DFT results

Calculations on Ti3VC2N2 (space group Cmmm, #65) with PBEsol yield an enthalpy of formation of -1.33 eV per atom.
Calculations on AgCuAlTe3 (space group P1, #1) with optB86b-vdW (remark: doubtful: it includes the strain energy of another functional's geometry) yield an enthalpy of formation of -0.18 eV per atom.
Calculations on LaYS2 (space group R3m, #160) with r²SCAN yield an enthalpy of formation of -2.33 eV per atom.
With SCAN+rVV10, we obtain for Ir2Si (space group Fm-3m, #225) an enthalpy of formation of -0.53 eV per atom.
With optB88-vdW, we obtain for Cu3Si2 (space group R-3m, #166) (remark: doubtful: it includes the strain energy of another functional's geometry) an enthalpy of formation of 0.18 eV per atom.
Calculations on Ca3ZnO4 (space group Cmmm) with AM05 yield an enthalpy of formation of -2.62 eV per atom.
With LAK, we obtain for Li2HfBr2I4 (space group C2/m, #12) (remark: doubtful: it includes the strain energy of another functional's geometry) an enthalpy of formation of -1.45 eV per atom.
With HSE06, we obtain for Pb3SrO4 (space group Pm-3m, #221) an enthalpy of formation of -1.29 eV per atom.
Calculations on Ta3TiC2Sn2 (space group P3m1, #156) with optB88-vdW (remark: doubtful: it includes the strain energy of another functional's geometry) yield an enthalpy of formation of -0.48 eV per atom.
With PBEsol, we obtain for Ti3MoRu2 (space group Cmmm, #65) an enthalpy of formation of -0.53 eV per atom.
With optB88-vdW, we obtain for VCdI4 (space group C2/m, #12) an enthalpy of formation of -1.01 eV per atom.
Calculations on LaLuPS (space group R3m) with optB88-vdW yield an enthalpy of formation of -1.99 eV per atom.
With PET-OMat-S (machine-learned potential), we obtain for SrHfPtAs2 (space group I-4m2, #119) an enthalpy of formation of -0.95 eV per atom.
Calculations on MoCd4 (space group Im-3m) with LDA yield an enthalpy of formation of 0.72 eV per atom.
Calculations on CsLaS2O8 (space group P-3m1, #164) with PBEsol yield an enthalpy of formation of -2.17 eV per atom.
With MACE-MPA-0 (machine-learned potential), we obtain for CoAgSn4 (space group P4/mmm, #123) an enthalpy of formation of -0.01 eV per atom.
Calculations on VIrSi (space group F-43m, #216) with PBEsol yield an enthalpy of formation of -0.64 eV per atom.
Calculations on tungsten digermanide (space group I4/mmm, #139) with LDA yield an enthalpy of formation of -0.04 eV per atom.
Calculations on TiSiC2 (space group P3m1, #156) with PET-MAD-S 1.6 (machine-learned potential) yield an enthalpy of formation of -0.28 eV per atom.
With r2SCAN+D3(BJ), we obtain for AcScSO6 (space group P312, #149) an enthalpy of formation of -2.58 eV per atom.
With optB86b-vdW, we obtain for Ga4P3As (space group Amm2, #38) an enthalpy of formation of -0.38 eV per atom.
Calculations on Cd4STe3 (space group Amm2) with r²SCAN yield an enthalpy of formation of -0.60 eV per atom.
With MS1, we obtain for In2Ga2AsSb3 (space group P-4m2) an enthalpy of formation of -0.15 eV per atom.
With SCAN+rVV10, we obtain for CdHg2ZnS4 (space group R3m, #160) (remark: doubtful: it includes the strain energy of another functional's geometry) an enthalpy of formation of -0.51 eV per atom.
Calculations on HfSe2Br2 (space group P-1) with PET-OMAD-S+D3(BJ) (machine-learned potential) yield an enthalpy of formation of -1.23 eV per atom.
Calculations on In2Ga2P3Sb (space group Cmm2) with PET-OMat-S (machine-learned potential) yield an enthalpy of formation of -0.21 eV per atom.
Calculations on Y2In2AlN5 (space group R-3m, #166) with HSE06 yield an enthalpy of formation of -0.77 eV per atom.
With HSE06, we obtain for MgZnAl (space group Cmcm, #63) (remark: doubtful: it includes the strain energy of another functional's geometry) an enthalpy of formation of 0.01 eV per atom.
Calculations on Cd7S4Te3 (space group R3m) with r2SCAN+rVV10 (remark: doubtful: it includes the strain energy of another functional's geometry) yield an enthalpy of formation of -0.65 eV per atom.
With r2SCAN+rVV10, we obtain for Ag5InSb (space group P4/mmm, #123) an enthalpy of formation of 0.06 eV per atom.
With LDA, we obtain for Y2PBi (space group P4/nmm) (remark: doubtful: it includes the strain energy of another functional's geometry) an enthalpy of formation of -0.92 eV per atom.
Calculations on BaYAgSe3 (space group Cmcm, #63) with PBEsol yield an enthalpy of formation of -1.58 eV per atom.